Computed values

Crystal & Symmetry & Method & Result \\
\hline
orthorhombic ScMnGa$_{2}$ & Cmcm, no. 63 & r2SCAN meta-GGA & Re(ε) at 633 nm -1.5; imaginary relative permittivity (2nk) at 633 nm 22 \\
La2PtAs & Cmcm & r2SCAN+rVV10 & imaginary dielectric function ε$_{2}$ (interband only) at 3 eV 12; imaginary dielectric function ε$_{2}$ (interband only) at 5 eV 8.4 \\
As2NdPd2 & I4/mmm, No. 139 & r2SCAN meta-GGA & avg. Bader charge (Nd) 1.64 e; avg. Bader charge (Pd) -0.36 e; avg. Bader charge (As) -0.47 e \\
tetragonal LaCu$_{4}$Sb$_{3}$ & P4/mmm, no. 123 & r2SCAN meta-GGA & plasma frequency ω$_{p}$ 2.86 eV; RMS Fermi velocity 5.89 ×10⁵ m/s; λ × ρ$_{0}$ 38.2 ×10⁻¹⁶ Ω m²; smallest principal plasma frequency 2.81 eV; highest plasma frequency ω$_{p}$ in any direction 2.88 eV; electrical resistivity times electron mean free path (ρ·λ) for transport along the best axis 37.9 ×10⁻¹⁶ Ω m² \\
tetragonal NaBaAgSnSe$_{4}$ & I$\bar{4}$, no. 82 & r2SCAN+rVV10 & DOS effective mass m$_{d}$* of the conduction band 0.27 m₀; effective density of states in the conduction band at 300 K 3.4e+18 cm⁻³; CB1–CB2 separation 1.53 eV; hole effective mass 0.90 m₀; hole density-of-states effective mass 0.99 m₀; valence band effective density of states N$_{v}$ at 300 K 2.5e+19 cm⁻³ \\
BaCuV2O7 & Pnma & r2SCAN meta-GGA & shortest V–O distance 1.61 Å; shortest Cu–O distance 1.94 Å; shortest Ba–O distance 2.77 Å \\
monoclinic Ti$_{2}$Pd$_{3}$Au$_{2}$ & C2/m, no. 12 & r2SCAN meta-GGA & 3d orbital population per Ti atom (occupied states) 2.8; E$_{F}$-referenced center of mass of the occupied Ti 3d partial DOS -2.41 eV; 4d orbital population per Pd atom (occupied states) 9.3; E$_{F}$-referenced center of mass of the occupied Pd 4d partial DOS -3.27 eV; 5d orbital population per Au atom (occupied states) 9.5; E$_{F}$-referenced center of mass of the occupied Au 5d partial DOS -5.30 eV \\
CaAsS3 & P21/c & r2SCAN meta-GGA & shear modulus μ 16.6 GPa; Young's modulus 42.6 GPa; negative ratio of transverse to axial strain 0.29; volumetric mass density 2.98 g/cm3; B 32.8 GPa; elastic anisotropy index Aᵁ 0.55 \\